DFT results

methylated amorphous SiO2 (a model of SiOCH), with 2.8 Si-CH3 and 1.4 OH per nm², (2,4-dimethylpentadienyl)(ethylcyclopentadienyl)ruthenium adsorbed on a full inhibitor layer of butylphosphonic acid (bound by BuPO3H2 + OH* → PC4H10O3* + H2O; 0.7 per nm²), 1.45 nm² cell
functional: transition-state theory on rev-vdW-DF2//r²SCAN+rVV10
remark: not checked against measurements; one patch of a glass that a learned potential made; the slab may have a lower form; with estimated vibrations
activation energy for molecular desorption from the Arrhenius equation at 250 °C: 0.66 eV
log10 of the rate coefficient for molecular desorption in s⁻¹ at 150 °C: 11.0
log10 of the rate coefficient for molecular desorption in s⁻¹ at 250 °C: 12.5

clean tungsten (110) surface, H2O adsorbed on a full inhibitor layer of hexafluoroacetylacetone (enol) (bound by Hhfac → C5HO2F6* + ½ H2; 2.0 per nm²), 1.48 nm² supercell
functional: transition-state theory on optB88-vdW//r²SCAN+rVV10
remark: r2SCAN+rVV10 missed its lab check on layers' densities and losses
activation energy for molecular desorption from the Arrhenius equation at 250 °C: 0.92 eV
log10 of the rate coefficient for molecular desorption in s⁻¹ at 150 °C: 5.2
log10 of the rate coefficient for molecular desorption in s⁻¹ at 250 °C: 7.3
log10 of the rate coefficient for molecular desorption in s⁻¹ at 350 °C: 8.7
log10 of the rate coefficient for molecular desorption in s⁻¹ at 450 °C: 9.7

clean ruthenium (0001) surface, HfCl4 adsorbed on a full inhibitor layer of methanesulfonic acid (bound by MeSO3H → CH3SO3* + ½ H2; 5.7 per nm²), 1.57 nm² supercell
functional: transition-state theory on optB88-vdW//r²SCAN+rVV10
remark: not checked against measurements; with estimated vibrations
activation energy for molecular desorption from the Arrhenius equation at 250 °C: 1.52 eV
log10 of the rate coefficient for molecular desorption in s⁻¹ at 150 °C: -1.1
log10 of the rate coefficient for molecular desorption in s⁻¹ at 250 °C: 2.4
log10 of the rate coefficient for molecular desorption in s⁻¹ at 350 °C: 4.7

amorphous Si₃N₄ with surface densities of 4.3 NH₂ and 4.3 NH per nm², (1-ethyl-1,4-cyclohexadiene)(ethylbenzene)ruthenium adsorbed on a full inhibitor layer of acetic acid (bound by AcOH + NH2* → C2H3O2* + NH3; 4.3 per nm²), 1.16 nm² supercell
functional: transition-state theory on r²SCAN+rVV10
remark: not checked against measurements; crowded by its periodic images; one patch of a glass that a learned potential made; the slab has a lower form; with estimated vibrations
activation energy for molecular desorption from the Arrhenius equation at 250 °C: 0.85 eV
log10(ν_des / s⁻¹) for desorption of the intact molecule at 250 °C: 19.1
log10 of the rate coefficient for molecular desorption in s⁻¹ at 150 °C: 8.9
log10 of the rate coefficient for molecular desorption in s⁻¹ at 250 °C: 10.9
log10 of the rate coefficient for molecular desorption in s⁻¹ at 350 °C: 12.2

amorphous Al2O3 with 7.2 OH per nm², dicarbonyl(cyclopentadienyl)(ethyl)ruthenium adsorbed, 1.11 nm² cell
functional: transition-state theory on ωB97M-V//r²SCAN+rVV10
remark: not checked against measurements; includes a surface proton's move; one patch of a glass that a learned potential made; the slab has a lower form
activation energy for molecular desorption from the Arrhenius equation at 250 °C: 0.88 eV
log10 of the rate coefficient for molecular desorption in s⁻¹ at 150 °C: 8.0
log10 of the rate coefficient for molecular desorption in s⁻¹ at 250 °C: 10.0
log10 of the rate coefficient for molecular desorption in s⁻¹ at 350 °C: 11.4
log10 of the rate coefficient for molecular desorption in s⁻¹ at 450 °C: 12.3